Simulation summary

According to the study of a defect (r2SCAN, against HSE06's band edges), O on N's site in Ti2ON2 in P1 has a defect's formation energy in mid-gap, under the growth that favours it of -1.01 eV. At the the study of a defect (r2SCAN, against HSE06's band edges) level, a Be antisite on the Si site in Be15SiB2C6 in P-4m2, no. 115 shows a defect's formation energy in mid-gap, under the growth that favours it of -0.90 eV.